Calculated properties

Bi2InTe3 (space group I4/mmm)
functional: r²SCAN+rVV10
magnetic moment: 0.00 Bohr magnetons per atom

MoBaO3 (space group P4/mmm, tetragonal)
functional: r²SCAN+U
crystal density: 6.86 g/cm^3
formation energy with respect to competing phases: -55 meV atom⁻¹
experiment: MoBaO3 (perovskite type, Pm-3m): density = 7.079 g/cm³ (X-ray cell volume)

K3TeO3I (space group P3, trigonal)
functional: r²SCAN
formation energy from the elements: -1.58 eV per atom

ScB (space group I41/amd)
functional: r²SCAN
average volume per atom: 14.7 Å³ per atom

AlGaAg2S4 (space group I-4, tetragonal)
functional: G0W0 with the Wannier-Mott model (from r²SCAN)
remark: with the binding by the Wannier-Mott model
theoretical Eg^opt (G0W0+BSE): 2.83 eV
lowest direct excitonic transition energy from G₀W₀ and the Bethe–Salpeter equation: 2.83 eV

Cr2Si (space group Pmmn, orthorhombic)
functional: r²SCAN
largest atomic magnetic moment: 1.93 Bohr magnetons
magnetization: 0.00 T
spin polarization ratio at the Fermi energy (absolute value): 0.00 %

CoMnNb (space group Imma, orthorhombic)
functional: r²SCAN
largest atomic magnetic moment: 2.74 Bohr magnetons
magnetization: 0.00 T
spin polarization ratio at the Fermi energy (absolute value): 0.00 %
ferromagnetic stabilization energy relative to the lowest competing magnetic order: -4 meV per magnetic atom

Cu2W5V3 (space group Pbcm, orthorhombic)
functional: r²SCAN
formation energy with respect to competing phases: 23 meV atom⁻¹
cohesive energy (E_coh): 6.22 eV per atom
density of states at the Fermi level: 0.45 per eV per atom

Cu2AgSbO4 (space group P-1, triclinic), no spin
functional: r²SCAN+rVV10
crystal density: 6.82 g/cm^3
cohesive energy (E_coh): 4.05 eV per atom

SrNiC (space group P-1)
functional: r²SCAN
average volume per atom: 18.8 Å³ per atom

LiV2OF7 (space group C2/m)
functional: the RPA on the spins' coupling (on r²SCAN+U's orbitals)
RPA energy gain of ferromagnetic over antiparallel alignment: -59 meV per magnetic atom

VTe (space group P63/mmc)
functional: r²SCAN+rVV10
largest atomic magnetic moment: 2.59 Bohr magnetons
magnetization: 0.00 T
ferromagnetic stabilization energy relative to the lowest competing magnetic order: -126 meV per magnetic atom